Calculated properties

[PET-MAD-S 1.6 (machine-learned potential)] AgYBaS2Se (Cmcm): volume = 25.7 A^3/atom
[DFT-PBEsol] Ni3Ti2ZrSi3 (P3m1): volume = 14.7 A^3/atom
[vdW-DF-cx] ZnMg4S3Se2 (R3m), -0.5% biaxial strain in the (0001) plane: volume = 23.9 A^3/atom
[DFT-PBEsol] Cu2InSnSb2 (R3m): volume = 22.0 A^3/atom
[PET-MAD-S 1.6 (machine-learned potential)] Zn3Al (Cmmm): volume = 14.8 A^3/atom
[DFT (LDA)] AlCd2AgTe4 (I-42m), at 4.5 GPa: volume = 29.0 A^3/atom
[PET-OMat-S (machine-learned potential)] HgNa2Se2 (I4/mmm), -1.6% biaxial strain in the (001) plane: volume = 29.8 A^3/atom
[SevenNet-0+D3(BJ) (machine-learned potential)] Nb2SrPb3O9 (P-3m1): volume = 16.1 A^3/atom
[PET-MAD-S 1.6 (machine-learned potential)] CaPtH2 (R-3m): volume = 14.1 A^3/atom
[hybrid DFT (HSE06)] CrV5 (P4/mmm): volume = 12.7 A^3/atom
[PET-OMAD-S (machine-learned potential)] Al5AgTi (P4/mmm) (remark: doubtful: it relaxed to a cell whose proportions differ from the given one's by over 8%): volume = 16.8 A^3/atom
[TPSS] Sr2AsBr (R-3m), +2.4% biaxial strain in the (0001) plane: volume = 34.7 A^3/atom